First-principles data

compound & case & functional & remark & result \\
\hline
complex of one oxygen vacancy and 2 hydrogen atoms near the a-Al$_{2}$O$_{3}$/a-InGaZn$_{4}$O$_{7}$ interface & 0.1 Å into the amorphous Al2O3 from interface 1 & HISS & one site in one model; the passivant doesn't stay bonded at the defect; the same calculation in HSE06 missed its lab check & transition level above valence band of amorphous InGaZn4O7 (+4/+2) 2.23 eV \\
extra H atom at an interstitial site near the amorphous HfO$_{2}$/amorphous InGaZn$_{4}$O$_{7}$ interface & 3.4 Å into the amorphous InGaZn4O7 from interface 1, bonded to 1 O at charge +1, bonded to 2 Zn at charge -1 & HISS & one site in one model; one charge is only metastable; a charge may be bound only by the small cell; the same calculation in HSE06 missed its lab check & transition level above valence band of amorphous InGaZn4O7 (+1/0) 6.15 eV \\